Computed values

crystal  symmetry  functional  remark  excess enthalpy over a mechanical mixture of Fm-3m PbTe and Fm-3m PbS [meV per atom]
Pb4TeS3  Pm-3m, No. 221  HSE  doubtful: it includes the strain energy of another functional's geometry  78.85